Computed values

Task: estimate the LDA result for a sheet of Sn3PtS2Se6.
Answer: alloy formation energy referenced to the corresponding Pt2SSe3 and Sn2SSe3 sheets -23.39 meV/atom

Task: estimate the MACE-MPA-0 (machine-learned potential) result for a cobalt-for-nickel substitution in tetragonal HfNi2Si2 (space group I4/mmm) (substituted fraction x = 1/10).
Answer: substitution energy 0.1 eV

Task: estimate the PBE result for the (0 1 0) facet of monoclinic ScGa2Al3N6 (space group C2/m) (8.9 Å slab).
Answer: mean nearest-neighbour distance 1.976 Å, film thickness measured between the outermost atomic centers 7.434 Å and smallest interatomic separation 1.934 Å

Task: estimate the HSE06@PBE result for a sheet of monoclinic YCl3 (space group C2/m) (2 ML).
Answer: computed minimum direct band gap 6.421 eV

Task: estimate the PBEsol result for orthorhombic RuCoIrNiSi8 (space group Pmm2).
Answer: enthalpy of formation -0.5 eV atom⁻¹

Task: estimate the PBEsol result for the (10-10) facet of C14 ZrMn2 (space group P6_3/mmc) (12.6 Å slab).
Answer: total magnetic moment per atom 0.5 Bohr magnetons per atom

Q: What does PBEsol give for orthorhombic Hg5S2Se2Te (space group Imm2) (remark: doubtful)?
A: The Voigt–Reuss–Hill shear modulus is 13.00 GPa, the Hill Young's modulus E_H is 36.01 GPa, the VRH Poisson's ratio is 0.385, the aggregate compressional wave velocity V_P is 2.976 km s⁻¹, the transverse acoustic velocity v_T in polycrystalline form is 1.287 km s⁻¹ and the Debye temperature from elastic constants is 141.5 K.

Q: What does PBEsol give for a (101) film of MnGa (film thickness ~9 Å, {111}-oriented with respect to the parent cubic axes, Al in place of the outermost Ga)?
A: The work function Φ is 4.5 eV.

Task: estimate the RPBE result for the (0 1 0) facet of monoclinic Zr2CN (space group C2/m) (8.2 Å slab).
Answer: DOS within ~0.2 eV of E_F 0.305 states/eV per atom

Task: estimate the PBE result for an aluminum-for-zinc substitution in cubic ZnTe (space group F-43m) (substituted fraction x = 1/16).
Answer: unit-cell parameter a 6.192 Å, ⟨d_NN⟩ (dopant site, 4-fold coordination) 2.686 Å and change in cell volume per atom 1.455 %

Task: estimate the LDA result for the (11-20) facet of trigonal Si3Ge2Sn (space group P3m1) (H-terminated 4.0 Å slab).
Answer: VBM depth below vacuum 5.1 eV

Task: estimate the PET-OMat-S (machine-learned potential) result for orthorhombic AgCu5Sn2 (space group Pmm2).
Answer: K_0 98 GPa

Task: estimate the RPBE result for the (1 0 0) facet of orthorhombic Mn2RuGe (space group Ama2) (6.1 Å slab) (remark: doubtful: it includes the strain energy of another functional's geometry).
Answer: surface formation energy 1.6 J m⁻²

Task: estimate the HSE06 result for trigonal Mg3H4O5 (space group P-3m1).
Answer: computed maximum gap around the Fermi energy 5.639 eV and computed electronic gap between occupied and empty levels 5.639 eV

Task: estimate the PBEsol result for a silver-for-zinc substitution (site 4 of 4) in trigonal MgZn2O3 (space group P3m1) (substituted fraction x = 1/12).
Answer: unit-cell parameter a 3.266 Å, c 15.63 Å, ⟨d_NN⟩ (dopant site, 4-fold coordination) 2.214 Å and change in cell volume per atom 1.488 %

Task: estimate the PET-OMat-S (machine-learned potential) result for monoclinic ordered Ga0.4Al0.6As (space group Cm).
Answer: average volume per atom 24 Å^3/atom